Computed values

BaFeMnP2 (I-4m2)
functional: PBEsol+DMFT
largest lasting moment of a d shell in the paramagnet: 0.946 μB
largest instantaneous moment of a d shell: 2.133 μB

VRh2Ga (I4/mmm), neutral Ga-on-V antisite, 32-atom cell
functional: r²SCAN
density of states within about 0.4 eV of the Fermi level: 0.600 states/eV per atom
spin polarisation near the Fermi level: 44.94 %
net spin moment of the cell: 5.889 μB
largest spin moment on one atom: 0.912 μB

LiLa2FeO6 (R-3), Ag substituting for Fe, 1 in 4
functional: HSE06
remark: not the ground state
theoretical widest gap near the Fermi level: 2.599 eV
theoretical gap between filled and empty levels: 2.599 eV
net spin moment of the cell: 9 μB
largest spin moment on one atom: 2.722 μB

Ta3Ru4Al (P4/mmm), (110) surface, 10.8 Å film
functional: MS-PBEl
work function: 4.48 eV

Al2Ir2MnNiZr2 (P-4m2), neutral Ir vacancy (site 2 of 2), 32-atom supercell, referenced to the pure elements
functional: MACE-MPA-0 (machine-learned potential)
formation energy: 1.57 eV

C2Hf4N3Zr (100) (C2/m), film 18.6 angstroms in thickness
functional: PBEsol
theoretical band gap: 0.00 eV

Ba5Bi3 (P63/mcm)
functional: r²SCAN
lattice constant a: 10.27 Å
lattice constant c: 7.975 Å
experiment: a = 10.13, c = 7.79 Å (Mn5Si3 type, X-ray diffraction)

AlGeSc (C2/m)
functional: HSE12+SOC
density of states within about 0.2 eV of the Fermi level: 0.275 states/eV per atom

Hg7Se2Te5 (Cm)
functional: r²SCAN
theoretical gap between filled and empty levels: 0.000 eV

C3N4Nb4Ta3 (P3m1)
functional: HSE06
density of states within about 0.4 eV of the Fermi level: 0.351 states/eV per atom

Ge2MgO5 (C2/c), Ge-site Sb (4-fold site), 1 of 8 replaced
functional: PBEsol+D3(BJ)
theoretical widest gap near the Fermi level: 1.170 eV
theoretical gap between filled and empty levels: 0.000 eV

MgZn6Ga2 (Immm), (010) surface, 3.7 Å film
functional: PBEsol
surface energy: 1.07 J/m²

Sn3Si13 (Cm), neutral Si vacancy (site 5 of 13), 32-atom cell
functional: MGGAC
theoretical gap between filled and empty levels: 0.000 eV

Mo3NbW (100) (I4mm), film 9.5 angstroms in thickness
functional: PBEsol
theoretical band gap: 0.00 eV

ClOTl, ultrathin sheet
functional: r2SCAN+rVV10
electron affinity: 6.38 eV

AlCoLiTa (F-43m)
functional: HSE06
theoretical band gap: 1.45 eV

La3NOS2 (100) (C2/m), film 7.8 angstroms in thickness
functional: HSE06
theoretical smallest direct gap: 2.056 eV

HfN4Nb2W (P-6m2)
functional: PBEsol
elastic constant C33: 612.7 GPa
elastic constant C44: 152.9 GPa
Poisson's ratio (Hill average): 0.270
longitudinal speed of sound in a polycrystal: 6.953 km/s
transverse speed of sound in a polycrystal: 3.905 km/s
elastic Debye temperature: 590.2 K

Sr2SnF8 (C2/m), Nb substituting for Sn, 1 in 4
functional: PBEsol
remark: doubtful: two programs disagree under PBEsol
largest spin moment on one atom: 0.534 μB

Ag2GaY3 (P4/mmm)
functional: r²SCAN
volume: 23.5 Å³ per atom

Al2As3In (P1), neutral In vacancy (site 2 of 2), 24-atom supercell, referenced to the pure elements
functional: r²SCAN
formation energy: 3.65 eV

WIr, (110) film, about 8 Å thick
functional: LDA
work function: 4.86 eV

AlCNNb (11-20) (P3m1), film 6.4 angstroms in thickness
functional: PBEsol
ionization potential: 3.93 eV

O4VW (Pbcn)
functional: MACE-MPA-0 (machine-learned potential)
remark: not the ground state; without LO-TO splitting
highest zone-center phonon frequency: 584 cm⁻¹